Computed values

We ran MN12-SX on BeZnGe2As4 in I-4 (-1% strain applied along the [110] axis) and found that its calculated E_gap is 0.9 eV.
We ran hybrid DFT (HSE06) on SnZnS2 in R3m (+1.5% (0001) biaxial strain) and found that its calculated E_gap is 1.6 eV.
We ran DD-r2SCANH on A-type yttrium(III) oxide (+2.4% (0001) biaxial strain) and found that its calculated E_gap is 6.6 eV. When unstrained Y2O3 (Ia-3) is measured, the band gap is 5.6 eV (approximate value).
We ran DD-RSH-CAM on Na2AcLaSe4 in P2/m (at the lattice parameters of Na2AcYSe4) and found that its calculated E_gap is 3.2 eV.
We ran rev-vdW-DF2 on WNb2Mo3 in P4/mmm and found that its calculated E_gap is 0.0 eV.
We ran hybrid DFT (HSE06) on In3P2As in Cm and found that its calculated E_gap is 1.0 eV.
When hydrogen in P6_3/mmc is calculated with HSE06+D3, the calculated E_gap is 9.7 eV. In experiments on H2 (solid, P63/mmc), the optical gap is 11.1 eV (solid hydrogen, absorption edge, approximate).
When AsTeBr in P6_3mc is calculated with r2SCAN+D3(BJ), the calculated E_gap is 1.1 eV.
We ran DFT (PBEsol) on BaAgGa3 in I4mm (+0.8% (001) biaxial strain) and found that its calculated E_gap is 0.0 eV.
When Hf6ZnAg5 in Cmm2 is calculated with hybrid DFT (HSE06), the calculated E_gap is 0.0 eV.
When B2NP in P-4m2 is calculated with hybrid DFT (HSE06), the calculated E_gap is 1.5 eV.
When Ta4ZrNbW2Co4 in Amm2 (+1.5% (001) biaxial strain) is calculated with hybrid DFT (HSE06), the calculated E_gap is 0.0 eV.
We ran DFT (r2SCAN) on Zn2Hg2SeS3 in P1 (at the lattice parameters of Zn2Cd2SeS3) and found that its calculated E_gap is 0.8 eV.
We ran revTPSS on β-MoB in Cmcm (+2.4% biaxial strain in the (100) plane) and found that its calculated E_gap is 0.0 eV. Experimentally, unstrained MoB (β, Cmcm) has a band gap of 0 eV (metallic, no gap).
When Ca6Se3O2 in C2/m is calculated with hybrid DFT (HSE06), the calculated E_gap is 0.7 eV.
We ran hybrid DFT (HSE06) on platinum monosulfide in P4_2/m (ε_biax = +1.5% in the (001) plane, all other strains zero) and found that its calculated E_gap is 1.2 eV. As measured, unstrained PtS (P42/mmc) has an optical gap of 0.8 eV (300 K, direct).